First-principles data

According to r²SCAN, cubic V₆GaAs (vanadium gallium arsenide) (Pm3̄) has an elastic tensor component C11 of 306 GPa, an elastic tensor component C12 of 136 GPa and an elastic tensor component C44 of 60.0 GPa.

At the HSE06 level, monoclinic ordered CoSe₁.₅S₀.₅ (C2/m) shows a theoretical bandgap of 0.00 eV.

At the r²SCAN level, rhombohedral CSSc₂ (R3̄m) shows a shear modulus G of 98.3 GPa, a Young's modulus of 236 GPa, a negative ratio of transverse to axial strain of 0.20, a ρ of 3.65 g/cm³, a bulk modulus of 132 GPa and a universal anisotropy index A^U of 0.03.

According to r²SCAN, trigonal SrPtNpO₆ (strontium platinum neptunium oxide) (P3̄1c) has a fully spin-polarised energy range at the top of the valence band of 0.03 eV and a conduction band edge splitting ΔEc between spin channels of 0.09 eV.

At the r²SCAN level, Sr4PtCu3 (Pmm2) shows a density of states at the Fermi energy including spin-orbit interaction of 0.44 per eV per atom.

According to r²SCAN, ZrZn2 (P63/mmc) has an average Zr Bader charge of 1.44 e and an average Zn Bader charge of -0.72 e.

At the r2SCAN+rVV10 level, monoclinic RbNaAgCl₃ (rubidium sodium silver chloride) (P2₁/m) shows an electron effective mass along the b axis of 0.49 m₀, an electron effective mass me* at 4° to [101̄] of 0.70 m₀ and an electron effective mass me* at 12° to [101] of 0.75 m₀.

According to r²SCAN, monoclinic NpO₁₀P₂Zn₂ (C2/m) has a me* of 4.40 m₀.

At the r²SCAN level, tetragonal intermetallic SrNi₄Zn₈ (I4/mmm) shows a theoretical bandgap of 0.00 eV.

At the r²SCAN level, tetragonal La₂Ir₄GaSi₃ (lanthanum iridium gallium silicide) (P4̄m2) shows a lightness (L*) of 75, a CIELAB a* of 0.00, a b* coordinate in CIELAB colour space of 4 and a CIELAB chroma of 4.

According to r²SCAN, V3B3C (Cmcm) has a real part of the dielectric constant at a wavelength of 633 nm of -0.03 and a dielectric loss factor ε″ at 633 nm wavelength of 24.

According to r²SCAN, Tl2Cu3PdF12 (C2) has a conduction-band density-of-states effective mass of 5.2 m₀, a conduction-band effective DOS at 300 K of 3e+20 cm⁻³, a gap to the next-higher conduction band in the same spin channel of 0.06 eV, a hole effective mass mp* of 5.8 m₀, a mdh* of 10 m₀ and an effective density of states at the valence band edge at 300 K of 8.2e+20 cm⁻³.

According to r²SCAN, tetragonal intermetallic MnPt₂ (I4₁/amd) has a formation enthalpy of -0.60 eV per atom.

According to r2SCAN+rVV10, rhombohedral At₂Eu₂S (R3̄m) has an absolute local spin moment on Eu including SOC of 6.81 Bohr magnetons and a total ms (with SOC) of 13.97 μB per formula unit.

According to r2SCAN+U, Sr2CoZrO6 (Fm-3m) has an electric field gradient Vzz at O of 8.48 ×10²¹ V/m², an EFG asymmetry (O) of 0.16, a magnitude of the O quadrupole coupling constant of 5.25 MHz and a highest-frequency O NQR line of 1.57 MHz.

At the r²SCAN level, monoclinic intermetallic Sr₃Mg₂Pd₄ (C2/m) shows a mean Bader atomic volume of strontium of 21.3 Å3, a mean Bader atomic volume of magnesium of 9.9 Å3 and a mean Bader atomic volume of palladium of 34.6 Å3.

At the r²SCAN level, orthorhombic intermetallic Nb₃Mn (Immm) shows a K0 of 126 GPa.

At the r²SCAN level, monoclinic CrNb₂Se₄ (chromium niobium selenide) (C2/m) shows a lightness (L*) of 68, a CIELAB a* of 4, a b* coordinate in CIELAB colour space of 1 and a CIELAB chroma of 4.

According to r²SCAN, orthorhombic BiC₄N₄RbS₄ (P2₁2₁2) has a band gap pressure coefficient of -144 meV/GPa, a theoretical slope of Eg versus the natural logarithm of volume of 1.67 eV, a theoretical logarithmic volume derivative of the minimum direct bandgap of 1.26 eV and a bulk modulus of 11.6 GPa.

According to r2SCAN+rVV10, orthorhombic Na₃TcBr₈ (sodium technetium bromide) (C222) has a net spin moment of 0.23 Bohr magnetons per atom.

According to r²SCAN, tetragonal La₂Ir₄AuSb₃ (lanthanum iridium gold antimonide) (P4̄m2) has an average La Bader charge of 1.65 e, an average Ir Bader charge of -0.98 e, an average Au Bader charge of -0.47 e and an average Sb Bader charge of 0.36 e.

At the HSE06 level, C2H8NO3P (P212121) shows a theoretical minimum direct energy gap of 7.58 eV and a theoretical band-gap energy (incl. SOC) of 7.50 eV.

At the r²SCAN level, monoclinic O₆Pb₂Rb₂Te (C2/m) shows a splitting of the top two valence bands of 0.92 eV.

At the r2SCAN+rVV10 level, rhombohedral intermetallic Ba₂PdSn (R3m) shows a total ms (with SOC) of 0.33 μB per formula unit.